Calculated properties

Al(CH3)2 adsorbed on Al-terminated D023-ZrAl3(110)
functional: rev-vdW-DF2
remark: some starts fell apart, so it may be short-lived
shortest adsorbate-surface Al-Al bond length: 2.66 Å
shortest Al–Zr bond length between adsorbate and surface: 2.79 Å
shortest C–Al bond length between adsorbate and surface: 2.18 Å
max. Al-C bond length (adsorbate): 2.25 Å
adsorbate C–H bond length: 1.10 Å

Al(CH2CHCH2)I on the Al-terminated (100) surface of NiAl
functional: rev-vdW-DF2
shortest adsorbate-surface Al-Al bond length: 2.55 Å
shortest C–Al bond length between adsorbate and surface: 2.03 Å
shortest I–Al bond length between adsorbate and surface: 2.78 Å
adsorbate Al–C bond length: 2.02 Å
adsorbate C–C bond length: 1.54 Å
adsorbate Al–I bond length: 2.92 Å

Al(CH3CH(CH2)CH3)3 adsorbed on Al/Sc-terminated Al3Sc(111) precovered with 2.5 CH3CH(CH2)CH3 per nm², slab cell with a surface area of 2.03 nm²
functional: rev-vdW-DF2
shortest adsorbate-surface Al-Al bond length: 2.87 Å
shortest Al–Sc bond length between adsorbate and surface: 3.37 Å
shortest H–Sc bond length between adsorbate and surface: 2.17 Å
max. Al-C bond length (adsorbate): 2.04 Å
maximum C-C bond length within the adsorbate: 1.55 Å